## Sn5ZnP2BiAs [Amm2, orthorhombic]
PBE results
formation energy per atom: 0.16 eV atom⁻¹

## Cu3PdN [Pm-3m, cubic]
WC results
atomic volume: 11.2 Å3/atom

## Si3CSn2 [P3m1], +4.5% biaxial strain in the (0001) plane
SCAN results
atomic volume: 22.5 Å3/atom

## 2H-CuGaO2 [P63/mmc, hexagonal], -1% biaxial strain in the (0001) plane
PBE results
lowest optical phonon frequency at Γ (imaginary shown as negative): 52.09 1/cm

## MnN2O6 [Pa-3], -2% uniaxial strain along [111]
PBEsol results
reciprocal of the direction-averaged inverse hole effective mass: 3.590 m_e
max. atomic spin moment m_s: 4.488 Bohr magnetons
energy relative to the unstrained structure: 0.836 meV per atom
longitudinal stress in uniaxial tension (+) or compression (−): -0.823 GPa

## Sn2LaNbO6 [Fm-3m, cubic]
PBEsol results
formation energy per atom: -2.01 eV atom⁻¹

## TiRh [P4/mmm], +2.4% biaxial strain in the (001) plane
r2SCAN results
lattice parameter along the a axis: 3.012 Å
lattice constant c: 3.287 Å
ρ_calc: 8.397 g/cm³
mean nearest-neighbor separation: 2.690 Å
minimum first-shell distance around Rh: 2.690 Å
maximum first-shell Rh–neighbour separation r_max: 3.012 Å
experiment: unstrained TiRh (CuAu type, P4/mmm): a = 4.173 Å; unstrained TiRh (phase not stated): density = 8.31 g/cm³

## CoNiSi [F-43m, cubic], on the lattice of PtNiSi
PBE results
lowest optical phonon frequency at Γ (imaginary shown as negative): 157.1 1/cm

## ordered W0.5Mo0.5O3, two-dimensional (2D) nanosheet, -0.75% biaxial strain in its plane
PBE results
energy relative to the unstrained structure: 1.919 meV per atom
mean in-plane stress (σ_xx + σ_yy)/2 (negative in compression): -2.128 N/m

## Li3As [P63/mmc], on the lattice of Li3Sb
PBE results
remark: without LO-TO splitting
ω_max(Γ): 371 1/cm

## Ba4AlFeNb2O12 [Amm2, orthorhombic], +3% uniaxial strain along [010]
PBE results
remark: doubtful
computed E_g: 0.21 eV

## Zn3S2Se [P3m1, trigonal], +2.4% biaxial strain in the (11-20) plane, other dimensions held
HSE06@PBE results
computed E_g: 2.12 eV